Computed values

DFT-PBEsol predicts that RbLi2SbBr6 in R-3 ((0001) in-plane biaxial strain of +0.8%) has an energy relative to the unstrained structure of 0.431 meV atom⁻¹ and a mean biaxial stress (tension positive) of 0.255 GPa.
DFT-HSE06 gives BaFeRhP2 in I-4m2 (-0.5% uniaxial deformation along [001]) a lowest ω_opt(Γ) (< 0 if imaginary) of 88.20 cm⁻¹.
DFT-PBEsol gives Mg3Rh2Au in Cmmm a lowest ω_opt(Γ) (< 0 if imaginary) of 72.92 cm⁻¹, an electron-phonon coupling constant λ of 0.103 and an electron mean free path (EMFP) at 300 K of 35.76 nm.
r²SCAN-L predicts that CdMg5S5Se in P3m1 has a directional harmonic mean hole mass ⟨1/mh*⟩⁻¹ of 0.763 m0.